Calculated properties

crystal, space group, system, functional, remark, result
gas-phase reaction AlI → Al + I, -, -, RPBE//PBE0-D3(BJ), not checked against measurements, reaction enthalpy at 298 K 333.9 kJ/mol
second intermediate in the aqueous cleavage of the Si-O bond of SiH2(OSiH3)-OSiH3 (a cluster model of hydrogen silsesquioxane) by water, -, "3 further explicit waters, in pure water, associative path; at this point: adduct", B3LYP-D4/C-PCM, -, Si-O distance (bond to the leaving group) 1.890 Å
clean (10-10) surface of AlN, -, "F atom (bonded to Al of the surface; F-surface Al 1.66 Å) of reacted NF3 (split into N (on N) and 3 × F (on Al)), coverage 1.08 per nm²", r2SCAN ΔSCF on r2SCAN+rVV10 geometries, "its lab check passed, but had no case like this; other products may be lower", "core-level F 1s binding energy (from the vacuum level of the adsorbate-free surface, calibrated to one measured line) 688.40 eV"
bare Ru(0001), -, "reaction [C2H5O]* + Ru(chd)(CO)3 → [C2H5O]Ru(chd)(CO)2* + CO (Ru(chd)(CO)3 = tricarbonyl(1,3-cyclohexadiene)ruthenium) at a full inhibitor layer of ethanol (bound by EtOH → C2H5O* + ½ H2; 5.7 per nm²), less one molecule per cell,, 1.57 nm² cell", r2SCAN+rVV10, not checked against measurements; a spectator ligand has slipped on or left its metal, reaction energy (from the separated reactants to the adsorbed products) -2.19 eV; reaction energy (from the separated reactants to the separated products) -0.09 eV
transition state of the gas-phase abstraction Al(CH3CH(CH3)O)(CH3)2 + OH → Al(CH3CH(CH2)O)(CH3)2 + H2O, -, doublet path, ωB97X-D3(BJ), -, magnitude of the imaginary frequency 852 cm-1; Al-O distance (additional bond between the two reactants) 1.88 Å; Al-O Mayer bond order (additional bond between the two reactants) 0.69; total Hirshfeld charge on the first reactant's atoms 0.06 e; net spin population on the first reactant's atoms 0.69
"hydroxylated β-Ga2O3 substrate, (010) face, OH site density 5.8 nm^-2 (terminal) and 5.8 nm^-2 (bridging)", -, "reaction OH* + CF3COOH → O2CCF3* + H2O (surface group's replacement), 1.37 nm² cell", ωB97M-V//r2SCAN+rVV10, not checked against measurements, "adsorption energy before reaction (negative if bound) -0.97 eV; reaction energy (from the separated reactants to the separated products) -0.62 eV; reaction energy (from the separated reactants to the separated products, at the best site found) -0.70 eV; reaction energy (from the separated reactants to the adsorbed products, before desorption) -1.38 eV; desorption energy of the gaseous product 0.76 eV"
formation of [Cu(C2H8N2)(H2O)3]²⁺ from [Cu(H2O)6]²⁺ and C2H8N2 with release of 3 H2O in aqueous solution, -, "ligand, in any protonation state: ethylenediamine", r2SCAN-D4/SMD//B3LYP-D4 with 12 explicit outer waters, the same calculation in ωB97M-V/SMD missed its lab check; the method's mean absolute error on like measurements is 1.9 log units; a structure keeps a stray imaginary mode, log10 of the binding constant at 25 °C 15.4
4H-silicon carbide, P6_3mc, "In-for-C substitution (In_C), 4H polytype, hexagonal (h) C site, charge +2, 3 unpaired electrons, no free-carrier scattering, 1e20 defects/cm³, averaged over directions", r2SCAN + T-matrix and Boltzmann transport, this method missed its lab check on dopants that give free carriers; the defect's scattering is probably a little low; leaves out scattering by the defect's spin or reorientation, lattice thermal conductivity at 300 K (with only the defect's force-constant change) 214 W/(m K)
"substrate-free HfO2 film with a thickness of 8 cation layers, cut parallel to the (011) plane of the polar Pca21 crystal", -, "polar axis c, with 1 × (OH⁻ added on the positive face and H⁺ added on the negative face) per 37 Å² cell", one-shot HSE06 on r2SCAN+rVV10 orbitals and geometries, not checked against measurements; sensitive to the arrangement of H; the k-mesh can miss a band edge, ionisation energy (polarization's positive face) 7.72 eV; ionisation energy (polarization's negative face) 6.40 eV; electron affinity (polarization's positive face) 2.55 eV; electron affinity (polarization's negative face) 1.23 eV; computed band gap (counting any surface states) 5.16 eV
gaseous Zn(OiPr)2⁺, -, "doublet, cation of: diisopropoxozinc", ωB97X-D3(BJ), -, shortest Zn-O distance (center to ligand) 1.743 Å; longest Zn-O distance (center to ligand) 1.889 Å; O-Zn-O angle 172 degrees
magnesium at the Σ9 (221)[1-10] symmetric tilt grain boundary in bcc molybdenum, -, one solute atom per 0.89 nm², RPBE, only its sign in r2SCAN was checked against measurements, Rice-Wang change in the work of separation per solute atom (negative if embrittling) (solute left where the cleavage finds it) -0.46 eV
a-InGaZnO4, -, "O atom (neighbours Ga at 1.85 Å (which has 4 O), Zn at 2.05 Å (4 O), Zn at 2.13 Å (5 O), In at 2.15 Å (5 O); 3.01 Å from the defect) at an O vacancy (charge 0; the missing O was bonded to 1 In, 1 Ga and 1 Zn; nearest metals Ga at 1.8 Å, In at 2.1 Å, Zn at 2.4 Å, Ga at 2.8 Å and Ga at 3.2 Å)", HSE06 on r2SCAN geometries, such values missed their lab check; a learned potential made the glass; it may ionize in a larger cell, quadrupole coupling C_Q of ¹⁷O -3.12 MHz; field-gradient asymmetry η 0.23
the reaction Ti(CH3)Cl3* → Ti(CH2)Cl3* + H* on Al-terminated γ-TiAl(110), -, -, rev-vdW-DF2, this method puts whole depositions too far uphill, reaction energy (each species adsorbed separately) 0.05 eV
amorphous SiO2 film surface with an areal OH density of 4.1/nm², -, "reaction O-H* + HfCp(OMe)3 → O-Hf(C5H5)(OMe)2* + MeOH (HfCp(OMe)3 = (cyclopentadienyl)trimethoxohafnium), 1.45 nm² cell", r2SCAN+rVV10, this method missed its lab check on barriers; one patch of a glass that a learned potential made; the slab has a lower form, activation barrier (from the adsorbed state) 0.31 eV; transition-state energy (relative to the separated reactants) -1.14 eV
fluorine-on-oxygen substitutional defect in amorphous indium-gallium-zinc oxide (In:Ga:Zn molar ratio of 3:2:1), -, "at an O site originally bonded to Ga at 1.82 Å, Zn at 1.88 Å, In at 2.14 Å", DD-PBE0, a learned potential made the glass; not checked against measurements; one site in one model, transition level below conduction band (+1/-1) -0.51 eV
amorphous In-Ga-Zn oxide (In:Ga:Zn = 2:1:1), -, "O atom (neighbours Ga at 2.01 Å (which has 5 O), In at 2.07 Å (5 O), In at 2.08 Å (6 O), Zn at 2.18 Å (5 O)), defect-free, quenched sample 2, rearranged to a lower form, 1 eV broadening, energy scale calibrated to ZnO's measured peak", LAK with a full core hole on r2SCAN geometries, not checked against measurements; a learned potential made the glass, peak cross-section of the O K-edge absorption (1st of 3 peaks) 1.18 Mb; peak cross-section of the O K-edge absorption (2nd of 3 peaks) 0.72 Mb; peak cross-section of the O K-edge absorption (3rd of 3 peaks) 0.56 Mb
α-germanium monoselenide, -, Na-for-Ge substitution (Na_Ge), HSE06, -, "distance from the Na atom to its nearest neighbour, Se (charge -1) 2.87 Å; displacement of the Na atom from the lattice site (charge -1) 0.41 Å"
beta-Si3N4, P63/m, "Al on Si's site next to C on Si's site, charge 0, spin 1/2, about C1 symmetry, nucleus: N with 2 Si at 1.72 Å, with the most spin", r2SCAN on HSE06 geometries, -, quadrupole coupling eQVzz/h of ¹⁴N 4.62 MHz; net spin on the atom (in its Voronoi cell) 0.720 electrons
gas-phase dissociative electron attachment e⁻ + SiMe(CF3) → SiMe + CF3⁻, -, -, CCSD(T)//ωB97X-D3(BJ), not checked against measurements, thermochemical threshold energy at 0 K 1.39 eV
cation-codoped polar orthorhombic HfO2 containing Al (6.25% of cation sites) and V (6.25% of cation sites), -, "stress-free, one quasi-random Hf28Al2V2O64 cell, single domain, axis 1 the long one and 3 along the polarization as counted from fluorite", r2SCAN+rVV10, -, clamped-ion piezoelectric constant e33 0.50 C/m²; internal-strain part of the piezoelectric constant e33 -2.30 C/m²; clamped-ion elastic constant C33 462 GPa
SiIN(C(CH3)(NCH3))(CH3) adsorbed on Sc/Si-terminated ScSi(010) (axes c < a < b), -, -, rev-vdW-DF2, "the program warned about an electronic state; some starts fell apart, so it may be short-lived", C-C bond length within the adsorbate 1.53 Å; N-Si bond length within the adsorbate 1.79 Å; Si-I bond length within the adsorbate 2.87 Å
pseudomorphic Zn/Cu(100), -, 3 monolayers, r2SCAN+rVV10, -, work function 4.54 eV; shortest distance from the first layer to substrate Cu 2.58 Å; Bader charge per atom of the first layer 0.07 e; magnitude of the top layer's Hirshfeld spin moment per atom 0.00 μB
wurtzite GaN with Mg on 8.33% of the cation sites and Hf on 8.33% of the cation sites, -, "stress-free, one quasi-random Ga40Mg4Hf4N48 cell, uniform polarization reversal through the layered hexagonal structure", PBEsol, the same calculation in r2SCAN+rVV10 missed its lab check; real films switch at far lower fields, intrinsic coercive field from the path's steepest slope (forward) 29.8 MV/cm; intrinsic coercive field from the path's steepest slope (backward) 28.1 MV/cm
aqueous reaction HF + H14Si9 (SMILES [SiH2]1[SiH]2[SiH2][SiH]3[SiH2][SiH]1[SiH2][SiH]3[SiH2]2) → H15FSi9 (SMILES F[SiH]1[SiH2][SiH]2[SiH2][SiH]([SiH3])[SiH2][SiH]1[SiH2]2), -, "undissociated molecules at 1 mol/L in pure water, no explicit solvent", r2SCAN-D4/SMD//B3LYP-D4, checked against only a few measurements; the continuum hydrates HF too weakly, Gibbs energy of reaction at 25 °C -63.9 kJ/mol